Crystal, System, Theory, Remark, Segregation energy from a substitutional site in bulk Ir (negative if bound) [eV]
"grain-boundary Co in fcc Ir, S11 (113)[1-10] symmetric tilt boundary", "substituting on the most compressed Ir site, one solute atom per 0.86 nm²", r2SCAN meta-GGA, this method missed its lab check, -0.06